Simulation summary

When CaBi6S4 (space group R-3m) is calculated with DFT-r2SCAN, the volume per atom is 31 Å^3/atom.
We ran r2SCAN+rVV10 with the gap of HSE06, with independent particles on In2MgTe4 (space group No. 82) and found that its k_film(248 nm) is 1.92 and its Re(ñ) of the film at 248 nm is 2.81.
We ran DFT-r2SCAN on SrAuHg4 (space group P-6) and found that its net spin moment is 0.0 Bohr magnetons per atom.
We ran r2SCAN+rVV10 on SnHgAs2 (space group No. 122) and found that its volume per atom is 28 Å^3/atom.
When Pt5Si3(001) surface (space group No. 12) is calculated with DFT-r2SCAN, the work function is 4.9 eV.
We ran DFT-r2SCAN on AgCl (space group No. 194) and found that its clamped-ion dielectric permittivity ε(∞) is 3.73, its lowest optical phonon frequency at Γ is 32 cm-1, its wavenumber of the highest vibrational mode at the Brillouin zone center with TO–LO splitting is 195 cm-1 and its mean polar phonon frequency is 92 cm-1. In experiments on AgCl (Fm-3m), the electronic permittivity is 3.97.
When BaLuAgTe3 (space group Cmcm) is calculated with DFT-r2SCAN, the enthalpy of formation is -1.4 eV atom⁻¹.
When NiGa12O19 (space group P1) is calculated with DFT-r2SCAN, the shear modulus G is 78 GPa and the Young's modulus of elasticity is 205 GPa.
When GaSbO4 (space group No. 14) is calculated with DFT-r2SCAN, the volume per atom is 11 Å^3/atom.
When Y4Ir7Ge6 (space group Im-3m) is calculated with DFT-r2SCAN, the enthalpy of formation is -0.9 eV atom⁻¹.
We ran DFT-r2SCAN on GaInAsTe (space group No. 160) and found that its volume per atom is 24 Å^3/atom.
We ran DFT-r2SCAN on In4AsSe (space group No. 164) (spin-orbit: if heavy) and found that its r2SCAN square-wire resistivity ρ (w = 8 nm, T = 300 K, any SOC correction included) is 45.2 micro-ohm cm.
We ran DFT-r2SCAN on Sn2AgTeSe2 (space group No. 139) and found that its enthalpy of formation is -0.3 eV atom⁻¹.
When Sc4SeS4 (space group C2/m) is calculated with Meep, on r2SCAN, the WGP ER (λ = 365 nm) is 12.2 dB and the transmission of the wire grid at 365 nm is 77 %.
We ran DFT-r2SCAN on TiHf2B4N (space group No. 166) and found that its ρph(300 K) along the most conductive axis is 11.35 micro-ohm cm, its electrical resistivity anisotropy ratio (max/min) is 1.14, its phonon-limited resistivity at 77 K from the Ziman formula (r2SCAN) is 0.92 micro-ohm cm, its temperature coefficient of resistivity (TCR) due to electron-phonon scattering at 300 K, calculated with r2SCAN is 0.481 % per K, its τ_Drude (300 K, r2SCAN) is 17.8 fs and its r2SCAN plasma frequency is 4.81 eV.
When Cu2HfSe3 (space group C2/m) (temperature: 300) is calculated with Boltzmann equation in r2SCAN, the κl,avg (300 K, phonon BTE, r2SCAN) is 1.34 W m-1 K-1, the lattice contribution to the thermal conductivity along the least conducting axis at 300 K, calculated by solving the BTE with the r²SCAN functional is 0.81 W m-1 K-1, the max-to-min anisotropy ratio of the phonon thermal conductivity at 300 K from r²SCAN BTE calculations is 2.14, the average relative linewidth ⟨Γ/ω⟩ at 300 K from the r2SCAN phonon Boltzmann equation is 5.54 % and the off-diagonal fraction κOD/κL at 300 K (BTE, r2SCAN) is 11.11 %.